Simulation summary

formula & space group & case & theory & share of the mode's kinetic energy (on the defect's Al) & share of the mode's kinetic energy (on a nearby N, the highest in share of 3 such) & share of the mode's kinetic energy (on a nearby N, the 2nd highest in share of 3 such) & share of the mode's kinetic energy (on a nearby N, the 3rd highest in share of 3 such) & share of the mode's kinetic energy (on an N 1.91 Å from the defect's Al, the higher in share of 2 such) & share of the mode's kinetic energy (on a nearby Ga) \\
\hline
wurtzite GaN & P63mc & (Al_{Ga} + V_{Ga}) complex, charge -1, C1 symmetry, local vibrational mode: the 5th highest of 5, in a phonon gap & r²SCAN & 0.34 & 0.11 & 0.07 & 0.06 & 0.03 & 0.03 \\